According to r2SCAN+U+rVV10, Ag3MnBr7 (Cm) has a resistivity times mean free path along worst axis of 96.4 ×10⁻¹⁶ Ω m² and a spin polarisation of current of 33 %.